Simulation summary

Within r²SCAN+rVV10, the reaction HfCp(NMe2)3 → C11H22HfN3* + H* (by C-H scission; HfCp(NMe2)3 = (cyclopentadienyl)tris(dimethylamido)hafnium) at a full inhibitor layer of pivalic acid (bound by tBuCOOH → C5H9O2* + ½ H2; 3.8 per nm²) on clean Ru(0001) (1.57 nm² cell) is found to have an atoms-in-molecules (AIM) charge of the reacting Ru atom at the transition state of 0.02 e, an atoms-in-molecules (AIM) charge of the reacting C atom at the transition state of 0.62 e and an atoms-in-molecules (AIM) charge of the reacting H atom at the transition state of -0.19 e.